Pt2MnSc [P4/mmm], under biaxial strain of -3.6% in the (001) plane by DFT (PBEsol) (remark: doubtful) → spin-orbit-induced magnetic anisotropy energy (positive for an easy axis) 0.556 meV/atom
Zr3S [P6322] by DFT (PBEsol) → Voigt–Reuss–Hill shear modulus 41.03 GPa, Young's modulus (Voigt–Reuss–Hill average) 110.5 GPa, C11 175.1 GPa, C12 88.66 GPa, C13 98.06 GPa, C33 161.9 GPa